bare NiAl(110), surface Al atom (bonded to 6 Ni and 2 Al, and to O of the adsorbate; 0.2 Å above the adsorbate-free surface's top heavy atom) beside intact adsorbed acetic acid, coverage 1.08 per nm² by r2SCAN ΔSCF on r2SCAN+rVV10 geometries (remark: its lab check passed, but had no case like this; at best metastable, as a reacted form is lower) -> Al 2p3/2 binding energy shift relative to the substrate peak 0.51 eV, ΔBE_initial(Al 2p3/2) vs. substrate peak 0.57 eV, final-state (screening) contribution to the Al 2p3/2 binding energy shift from the substrate line -0.06 eV
pristine (0001) facet of α-phase Al2O3, surface Al atom (bonded to H and 3 O; 0.6 Å above the adsorbate-free surface's top heavy atom; one of 2 alike) beside reacted SiH2 (split into Si (on O) and 2 × H (on Al)), adsorbed at an areal density of 0.73/nm² by HSE06 ΔSCF on r2SCAN+rVV10 geometries (remark: its lab check passed, but had no case like this; other products may be lower) -> Al 2p3/2 binding energy shift relative to the substrate peak -0.86 eV
AlN(10-10) fully covered with Al-OH and N-H groups (one OH per top Al, one H per top N), surface Al atom (bonded to 4 N; 2.6 Å below the surface's top heavy atom; one of 6 alike) by PBEsol ΔSCF on r2SCAN+rVV10 geometries (remark: its lab check passed, but had no case like this; the surface is metastable, as it has a lower form) -> Al 2p3/2 binding energy shift relative to the substrate peak 0.19 eV
Mo(110)-(2×1) with 0.5 ML of O in threefold hollow sites, Al atom (in AlCl2; bonded to 2 Cl, and to 2 O of the surface) of reacted AlCl3 (split into AlCl2 (on O) and Cl (on Mo)), adsorbed at an areal density of 0.89/nm² by RPBE ΔSCF on r2SCAN+rVV10 geometries (remark: not checked against measurements; other products may be lower) -> Al 2p3/2 chemical shift from aluminum bonded to 3 Cl in the free AlCl3 molecule, vacuum-referenced by adding the adsorbate-free surface's work function -2.87 eV